{"compound": "Mo3InSe3", "space_group": "P63/m, #176", "system": "+3% uniaxial strain along [11-20]", "method": "DFT-LDA", "strain energy [meV/atom]": 1.897, "uniaxial stress σ (positive in tension) [GPa]": 0.933}
{"compound": "MgAg2In", "space_group": "Fm-3m, #225", "system": "-1.5% uniaxial strain along [111]", "method": "GGA-PBEsol", "strain energy [meV/atom]": 2.006, "uniaxial stress σ (positive in tension) [GPa]": -2.257}
{"compound": "monoclinic ZrO2", "system": "+2% uniaxial strain along [010]", "method": "GGA-PBE", "remark": "doubtful: it includes the strain energy of another functional's geometry", "strain energy [meV/atom]": 1.795}
{"compound": "CdZnSSe", "space_group": "Pmm2, #25", "system": "-0.8% uniaxial strain along [001]", "method": "Stillinger-Weber (force field)", "strain energy [meV/atom]": 0.359, "uniaxial stress σ (positive in tension) [GPa]": -0.604}
{"compound": "Tl3AsS3", "space_group": "R3m, #160", "system": "+6.75% shear strain between [0001] and [11-20]", "method": "PET-OMAD-S (machine-learned potential)", "strain energy [meV/atom]": 2.590, "shear stress [GPa]": 0.427}
{"compound": "GaAl2", "space_group": "P-3m1, #164", "system": "+3% shear strain between [1-100] and [0001]", "method": "MACE-MPA-0 (machine-learned potential)", "strain energy [meV/atom]": -0.855, "shear stress [GPa]": -0.146}
{"compound": "Ag2InGaS4", "space_group": "I-4, #82", "system": "-2.4% uniaxial strain along [001]", "method": "GGA-PBE", "strain energy [meV/atom]": 1.269, "uniaxial stress σ (positive in tension) [GPa]": -0.671}
{"compound": "Ni3Ag3Sn2", "space_group": "P-4m2, #115", "system": "-1% biaxial strain in the (110) plane", "method": "PET-OMat-S (machine-learned potential)", "strain energy [meV/atom]": 0.475, "half-trace of the in-plane stress tensor (compression negative) [GPa]": -0.461}
{"compound": "In3Ga2AlN6", "space_group": "P3m1", "system": "+1.5% shear strain between [11-20] and [1-100]", "method": "PET-OMat-S (machine-learned potential)", "strain energy [meV/atom]": 0.739, "shear stress [GPa]": 1.139}
{"compound": "Sb2Se3", "space_group": "Pnma", "system": "+0.75% biaxial strain in the (100) plane", "method": "PBE+D3(BJ)", "strain energy [meV/atom]": 0.717, "half-trace of the in-plane stress tensor (compression negative) [GPa]": 0.603}
{"compound": "Cd6S3SeTe2", "space_group": "P3m1, #156", "system": "-1.5% uniaxial strain along [11-20]", "method": "Stillinger-Weber (force field)", "strain energy [meV/atom]": 1.472, "uniaxial stress σ (positive in tension) [GPa]": -1.124}
{"compound": "Pb2OFCl", "space_group": "Cmme, #67", "system": "+2.4% biaxial strain in the (001) plane, other dimensions held", "method": "MACE-MPA-0 (machine-learned potential)", "strain energy [meV/atom]": 5.261, "half-trace of the in-plane stress tensor (compression negative) [GPa]": 1.476}